Computed values

monoclinic Ca2IrP2 (C2/m); r2SCAN; P–P nearest-neighbor distance: 2.22 angstrom; nearest-neighbour Ir–P distance: 2.27 angstrom; nearest-neighbour Ca–P distance: 2.97 angstrom
monoclinic BaZnNiF7 (P21/c); r2SCAN+U; nearest-neighbour Ni–F distance: 1.77 angstrom; nearest-neighbour Zn–F distance: 1.91 angstrom; nearest-neighbour Ba–F distance: 2.62 angstrom
orthorhombic Pd4Bi (Imma); r2SCAN; Pd–Pd nearest-neighbor distance: 2.67 angstrom; nearest-neighbour Pd–Bi distance: 2.81 angstrom
Ca2MgZn3Al4 (P-4m2); r2SCAN; nearest-neighbour Zn–Al distance: 2.51 angstrom; nearest-neighbour Mg–Al distance: 2.73 angstrom; nearest-neighbour Ca–Zn distance: 3.16 angstrom